Calculated properties

| Formula | System | Functional | Remark | Result |
|---|---|---|---|---|
| near-interfacial nitrogen vacancy in the Si3N4/Si(001) system | 3.2 Å into the amorphous Si3N4 from interface 1, at a site bonded to 3 Si | HISS | one site in one model; the defect moves or rebonds away from this site; the same calculation in HSE06 missed its lab check | trap energy ET − EV for the +1/-1 transition, referenced to the Si valence band 0.77 eV |
| interstitial H near the interface of HfO2/SiO2 on Si(110) | 2.7 Å into the amorphous SiO2 from interface 3, the second interface of SiO2 with HfO2, bonded to 1 O at charge +1, bonded to 2 Hf at charge -1 | r²SCAN | one site in one model; one charge is only metastable; its depth differs with its charge; the same calculation in HSE06 missed its lab check | trap energy ET − EV for the +1/0 transition, referenced to the Si valence band 3.05 eV; trap energy ET − EV for the 0/-1 transition, referenced to the Si valence band -1.84 eV |
| near-interfacial nitrogen vacancy in the Si4O5N2/Si(001) system | 1.9 Å into the amorphous Si4O5N2 from interface 2, at a site bonded to 3 Si | TASK | one site in one model; one charge is only metastable; the defect moves or rebonds away from this site; a lower state of another sort isn't counted; the same calculation in HSE06 missed its lab check | trap energy ET − EV for the +1/0 transition, referenced to the Si valence band 1.44 eV |
| interstitial H near the interface of SiO2 on Si(110) | 1.5 Å into the Si from interface 1, bonded to 2 Si at charge +1, bonded to 1 Si at charge -1 | HSE | one site in one model; a metastable level; its depth differs with its charge; this method missed its lab check | trap energy ET − EV for the 0/-1 transition, referenced to the Si valence band 0.71 eV; Ec − E(0/-1), Si 0.42 eV; ε(0/-1) − E_VBM, a-SiO2 4.25 eV; E_CBM(a-SiO2) − ε(0/-1) 3.23 eV |
| interstitial H near the interface of HfO2 on Si(001) | 2.2 Å into the amorphous HfO2 from interface 1, the upper (001) face of Si against HfO2, bonded to 1 O at charge +1, bonded to 1 Hf + 1 Si at charge -1 | TASK | one site in one model; one charge is only metastable; its depth differs with its charge; the same calculation in HSE06 missed its lab check | trap energy ET − EV for the +1/-1 transition, referenced to the Si valence band 1.10 eV |
| O vacancy near the interface in Hf0.5Zr0.5O2/SiO2/Si(001) | 1.7 Å into the amorphous SiO2 from interface 3, the second interface of SiO2 with Hf0.5Zr0.5O2, at a site bonded to 2 Si | HISS | one site in one model; a metastable level in HSE06; not converged with the cell's size; the same calculation in HSE06 missed its lab check | trap energy ET − EV for the +2/+1 transition, referenced to the Si valence band 1.11 eV |